Simulation summary

We ran r²SCAN on tetragonal Ru2AlSn [P4/mmm] and found that its states at Fermi level with spin-orbit coupling is 0.34 per eV per atom.

When CrPaAsO6 [P-31c] is calculated with r²SCAN+U, the states at Fermi level with spin-orbit coupling is 0.08 per eV per atom.

When rhombohedral LaYPd4Sn2 [R-3m] is calculated with r²SCAN, the states at Fermi level with spin-orbit coupling is 0.55 per eV per atom.

When orthorhombic Ba3AgAu2 [Cmmm] is calculated with r²SCAN, the states at Fermi level with spin-orbit coupling is 0.81 per eV per atom.

We ran r²SCAN on monoclinic Ba6NiAu3 [P21/c] and found that its states at Fermi level with spin-orbit coupling is 0.63 per eV per atom.

When orthorhombic Sc3AuSi3 [Pnma] is calculated with r²SCAN, the states at Fermi level with spin-orbit coupling is 0.29 per eV per atom.

When hexagonal Hf4C2TeSe [P-6m2] is calculated with r²SCAN, the states at Fermi level with spin-orbit coupling is 0.17 per eV per atom.

We ran r²SCAN on tetragonal La2Pd4AgSb3 [P-4m2] and found that its states at Fermi level with spin-orbit coupling is 0.33 per eV per atom.

We ran r²SCAN on rhombohedral YMg2Au4Zn [R-3m] and found that its states at Fermi level with spin-orbit coupling is 0.42 per eV per atom.

When BiAuTe [P3m1] is calculated with r²SCAN+rVV10, the states at Fermi level with spin-orbit coupling is 0.39 per eV per atom.

When orthorhombic La2AgAuZn4 [Amm2] is calculated with r²SCAN, the states at Fermi level with spin-orbit coupling is 0.58 per eV per atom.

When Nb2W3Mo [Cmmm] is calculated with r²SCAN, the states at Fermi level with spin-orbit coupling is 0.42 per eV per atom.